* monoclinic Ni₂Sc₃Si₄ (C2/m): r2SCAN per-atom electron population of the occupied Sc(3d) states 2.0, Sc 3d-band center vs. EF (occupied states) -2.21 eV, per-atom electron population of the occupied Ni(3d) states 8.9, Ni 3d-band center vs. EF (occupied states) -2.48 eV, per-atom electron population of the occupied Si(3p) states 3.1, Si 3p-band center vs. EF (occupied states) -3.51 eV
* monoclinic RuPdBr₆ (C2/m): r2SCAN+rVV10 per-atom electron population of the occupied Pd(4d) states 8.9, barycentre of the filled part of the Pd 4d band referenced to the valence band edge Ev -2.11 eV, per-atom electron population of the occupied Ru(4d) states 6.6, barycentre of the filled part of the Ru 4d band referenced to the valence band edge Ev -2.84 eV, per-atom electron population of the occupied Br(4p) states 5.2, barycentre of the filled part of the Br 4p band referenced to the valence band edge Ev -2.65 eV